Compound & Space group & System & Method & Remark & Result \\
\hline
diamond (carbon) & - & nearest-neighbor Mg$_{\mathrm{C}}$–N$_{\mathrm{C}}$ pair, charge 0, spin 1/2, about Cs symmetry, nucleus: C with 4 C at 1.52 to 1.55 Å, 2.29 Å from the atom with the most spin & PBEsol on HSE06 geometries & not a gapped ground state in this method & isotropic ¹³C hyperfine coupling constant 22.0 MHz; axial component b of the carbon-13 hyperfine tensor (A∥ = a + 2b) 4.00 MHz; Voronoi atomic spin population ρ 0.031 electrons \\
CdS & P63mc & wurtzite structure, in tension along [10-10], other stresses relaxed & r2SCAN & - & volumetric strain at a tensile strain of 1% 0.3 %; volumetric strain at a tensile strain of 2.5% 0.6 %; volumetric strain at a tensile strain of 5% 1.2 %; volumetric strain at a tensile strain of 7.5% 1.7 %; volumetric strain at a tensile strain of 10% 2.2 %; volumetric strain at a tensile strain of 12.5% 2.6 % \\
aqueous-phase hydrolysis of the Cd-Se linkage by water in the Cd(OH)(H$_{2}$O)$_{2}$-SeH cluster representing CdSe & - & microsolvated by 3 additional waters, hydrolysis in pure water & ωB97M-V/C-PCM//B3LYP-D4 & this method missed its lab check; the change with temperature is unreliable; the metal has fewer neighbors than in many solids, so may react far more easily than its film; the metal may hold too few waters; ωB97M-V's barriers on metals are below measured ones & lg(k/s⁻¹) per bond from Eyring theory in pure H2O at 80 °C 3.3; lg(k/s⁻¹) per bond from Eyring theory in pure H2O at 160 °C 4.6 \\
Pca2₁ HfO$_{2}$ with 6.25% Ba on cation sites, compensated by vacancies on 3.12% of O sites & - & (001) film, in-plane biaxial strain -2%, a single quasi-random Hf$_{30}$Ba$_{2}$O$_{62}$ configuration, best (lowest) unconstrained path found for reversing P in 32 f.u. & HSE06 on r2SCAN+rVV10 geometries & not checked against measurements; the path passes a structure below both polar states & energy barrier for polarization reversal 14.9 meV per formula unit \\
amorphous InGaZnO4 (cooled at 3 K/ps) & - & O atom (bonded to 2 In and 1 Zn; 1.54 Å from the defect) at interstitial H (charge +1; as a hydroxyl; nearest metals Ga at 2.2 Å, Zn at 2.4 Å, Zn at 2.4 Å, Zn at 2.5 Å and In at 2.7 Å) & r2SCAN & such values missed their lab check; a learned potential made the glass & ¹⁷O quadrupole coupling C_Q (eQV_zz/h) 4.06 MHz; η (EFG) 0.79 \\
dissociation of adsorbed CHCCCHO into adsorbed CHCCCO and H on Ir(100) & - & - & RPBE//rev-vdW-DF2 & not checked against measurements & reaction energy E$_{rxn}$, non-interacting separate adsorbates -0.40 eV \\
polar orthorhombic (Pca21) HfO2 with Y on 6.25% of the cation sites and P on 6.25% of the cation sites & - & stress-free, one quasi-random Hf28Y2P2O64 cell & HSE06 on r2SCAN+rVV10 geometries & not checked against measurements & computed VBM–CBM gap (counting any defect levels) 5.90 eV \\
reaction RhCl(CO)2* → Rh(CO)2* + Cl* on Si-terminated MnP-type RhSi(011) (axes b < a < c) precovered with 7.6 Cl per nm² & - & 1.58 nm² surface supercell & harmonic transition-state theory on rev-vdW-DF2 & this method missed its lab check on clean surfaces' barriers; the layer rearranges into a higher form than its reference, and a lower one may exist; an adsorbed state may be short-lived; may be too fast, as any rise to the separated fragments isn't counted & decadic logarithm of the forward rate coefficient in s⁻¹ at 200 °C 11.9; decadic logarithm of the forward rate coefficient in s⁻¹ at 300 °C 12.2; decadic logarithm of the forward rate coefficient in s⁻¹ at 400 °C 12.3 \\
(001)-oriented polar orthorhombic Hf$_{0.5}$Zr$_{0.5}$O$_{2}$ (space group Pca2_1) between short-circuited titanium-terminated TiN(111) electrodes & - & 8 cation planes thick, ordered alloy, rock-salt TiN strained to fit the film, abrupt single-domain model, polarization counted from cubic fluorite, with 1/2 O added and 1/2 H added for each outermost cation at its top interface, polarized away from the top interface & PBEsol with a finer k-mesh on r2SCAN+rVV10 geometries & the same calculation in HSE06 missed its lab check; the film became distorted at an interface & electron Schottky barrier height with polarization pointing away from the interface 0.65 eV; electron Schottky barrier height with polarization pointing toward the interface 0.29 eV; Φ$_{p}$ (P pointing away from the interface) 3.36 eV; hole barrier Φ$_{h}$ at the interface with positive bound polarization charge 3.72 eV \\
O/Al(110) at a coverage of 2.2 atoms/nm² & - & recoil ejection of O from the surface, single trajectory, topmost O bonded to 3 Al atoms of the slab and given 9.691 eV of kinetic energy along the outward normal, 0.90 nm² supercell, T = 0 K & r2SCAN molecular dynamics & - & O restoring force (t = 5.07 fs) 3.68 eV/Å; O restoring force (t = 10.69 fs) 4.68 eV/Å; O restoring force (t = 16.22 fs) 4.29 eV/Å; O restoring force (t = 24.2 fs) 1.80 eV/Å; O restoring force (t = 33.48 fs) 1.38 eV/Å; O restoring force (t = 44.23 fs) 0.81 eV/Å \\
Hf-site Zn near the a-HfO$_{2}$/a-In$_{3}$GaZn$_{2}$O$_{8}$ interface & - & distance to interface 2 = 1.7 Å, in a-HfO$_{2}$, O coordination number 6 & TASK & one site in one model; a metastable level in HSE06; involves a charge at which the stack's own anions bond to each other; the same calculation in HSE06 missed its lab check & (+1/0) charge transition level above the VBM of amorphous In$_{3}$GaZn$_{2}$O$_{8}$ 0.04 eV; (0/-1) charge transition level above the VBM of amorphous In$_{3}$GaZn$_{2}$O$_{8}$ 0.58 eV \\
(101) surface of α-cristobalite SiO$_{2}$ with 4.9 chlorine atoms per square nanometer & - & etch step (*O)3SiCl + HF(g) + HF(g) → (*O)2SiClF + *OH + HF(g) (HF breaking the Si-O back bond, with a second HF as the proton's relay), 1.63 nm² supercell & HSE06-D3(BJ)//r2SCAN+rVV10 with a CCSD(T) cluster correction & not checked against measurements; a better way to the gas may need less & desorption energy of the gas-phase product 0.15 eV \\
CH3CH(CH3)NH2 adsorbed on Co/Si-terminated CoSi2(110) & - & - & rev-vdW-DF2 & this method missed its lab check & energy of adsorption (negative = exothermic) -1.28 eV; E$_{f}$ [CH$_{4}$(g)/NH$_{3}$(g)/H$_{2}$(g) reference] 0.80 eV \\
amorphous HfO$_{2}$ with 6.7 OH groups/nm² & - & surface Hf atom (bonded to 6 O, and to N of the adsorbate; 3.2 Å below the adsorbate-free surface's top heavy atom) beside intact adsorbed SiH3(NEt2), adsorbed at an areal density of 0.84/nm² & r2SCAN+rVV10 & one small patch, and a learned potential made the glass & shortest Hf–O bond length 2.01 Å; distance from Hf to its farthest bonded O neighbor 2.26 Å; d(Hf–N_ads) 2.68 Å \\
B on Si's site with added H near the interface of pseudomorphic Si0.75Ge0.25 on Si(001) & - & located in Si, interface 1 at a distance of 3.4 Å & HISS & one site in one model; not checked against measurements & defect passivation energy with a reservoir of H$_{2}$ molecules and a mid-gap Fermi level in Si$_{0.75}$Ge$_{0.25}$ (negative for an exothermic reaction) 0.57 eV \\
Sc_Ni defect 3.3 Å beneath the Ni/Si-terminated (010) surface of NiSi & - & crystal axes b, a, c in order of increasing length & rev-vdW-DF2 & metastable, as a structure with a displaced host atom lies over 1 eV lower & perpendicular height of scandium measured from the outermost atoms of the clean surface -3.06 Å; off-site displacement of Sc 0.44 Å; closest scandium–silicon contact distance 2.53 Å; closest scandium–nickel contact distance 2.62 Å; Bader effective charge of Sc 1.29 e; Δr$_{max}$ (host atoms) 0.57 Å \\